Simulation summary

According to RPBE, Cl segregated to the Σ75 (3 -4 0)/(2 -11 10) asymmetric grain boundary (52.2°) in fcc Cu (lowest arrangement found, 4.17 solute atoms per nm²) (remark: not checked against measurements; the solute changed the boundary's structure) has a segregation energy per solute, mean, from its most favourable site in bulk Cu (negative if bound) of -1.75 eV.